DFT results

With r2SCAN+rVV10, we obtain for C₂H₈Cl₂CoN₄S₂ (space group Cc, monoclinic) an average volume per atom of 12.6 Å³/atom.

Calculations on Al₂Pd₅Ba (space group Immm, orthorhombic) with r2SCAN meta-GGA yield an optical reflectivity R at 450 nm of 56 %, an optical reflectivity R at 550 nm of 54 %, an optical reflectivity R at 633 nm of 57 % and an optical reflectivity R at 650 nm of 57 %.

Calculations on Pt₅Sc₂Si₃ (space group Cmc2₁, orthorhombic) with r2SCAN meta-GGA yield an unscreened plasma frequency of 3.17 eV, a square root of the mean-square Fermi velocity of 4.04 ×10⁵ m/s, a λ × ρ0 of 20.6 ×10⁻¹⁶ Ω m², a smallest intraband plasma frequency of 1.76 eV, a maximum plasma frequency of 4.33 eV and a figure of merit ρλ along the optimal transport axis of 10.9 ×10⁻¹⁶ Ω m².

With r2SCAN meta-GGA, we obtain for Ga₉Pt₂Tm₃ (space group Immm, orthorhombic) an ε2 at 0.5 eV excluding the intraband (Drude) term of 34, an ε2 at 0.75 eV excluding the intraband (Drude) term of 27, an ε2 at 1 eV excluding the intraband (Drude) term of 32, an ε2 at 1.25 eV excluding the intraband (Drude) term of 32, an ε2 at 1.5 eV excluding the intraband (Drude) term of 29 and an ε2 at 2 eV excluding the intraband (Drude) term of 25.

Calculations on Rb5Tl3O (space group Cmcm) with r2SCAN meta-GGA yield an E_above_hull of 0.0 meV/atom, an atomisation energy per atom of 1.91 eV/atom, a mass density of 5.15 g/cc and a formation energy with SOC of -0.512 eV/atom.

Calculations on FrRbO₄ (space group C2/m, monoclinic) with r2SCAN meta-GGA yield a conduction-band effective mass of 2.70 m_e.

Calculations on Au₅Sb (space group P6̄2m, hexagonal) with r2SCAN meta-GGA yield an ε2 at 0.5 eV excluding the intraband (Drude) term of 47, an ε2 at 0.75 eV excluding the intraband (Drude) term of 37, an ε2 at 1 eV excluding the intraband (Drude) term of 67, an ε2 at 1.25 eV excluding the intraband (Drude) term of 43, an ε2 at 1.5 eV excluding the intraband (Drude) term of 37 and an ε2 at 2 eV excluding the intraband (Drude) term of 21.

Calculations on CuRh₃Ni₂ (space group C2/c, monoclinic) with r2SCAN meta-GGA yield a minimum Rh–Cu interatomic distance of 2.54 Å and a minimum Ni–Rh interatomic distance of 2.56 Å.

Calculations on ZnZr₆Sc (space group Amm2, orthorhombic) with r2SCAN meta-GGA yield a volume-specific absorption cross-section σ_abs/V of a small sphere in H₂O (400–700 nm) of 13 μm²/μm³ and a volume-specific absorption cross-section σ_abs/V of a small sphere in H₂O (700–1350 nm) of 4.3 μm²/μm³.

Calculations on SnTe3O8 (space group Ia-3) with r2SCAN+SOC yield a spin-orbit-induced spin splitting in the valence band of 0.00 meV, a valence-band spin-splitting coefficient α of 0.00 eV Å, a conduction-electron spin splitting of 0.00 meV and a CB spin-splitting coefficient α of 0.00 eV Å.

With r2SCAN meta-GGA, we obtain for GaCoCe (space group C2/m, monoclinic) an unscreened plasma frequency of 1.81 eV, a square root of the mean-square Fermi velocity of 1.90 ×10⁵ m/s, a λ × ρ0 of 30.3 ×10⁻¹⁶ Ω m², a smallest intraband plasma frequency of 1.72 eV, a maximum plasma frequency of 1.94 eV and a figure of merit ρλ along the optimal transport axis of 27.6 ×10⁻¹⁶ Ω m².

With r2SCAN meta-GGA, we obtain for Ca3O2(SO4) (space group Cmc21) a density of states effective mass for electrons of 0.54 m_e, an electron effective density of states (Nc) at 300 K of 1e+19 cm^-3, a spacing of the two lowest CBs of 1.43 eV, a hole mass of 2.1 m_e, a mdh* of 9.4 m_e and an effective valence band density of states (300 K) of 7.3e+20 cm^-3.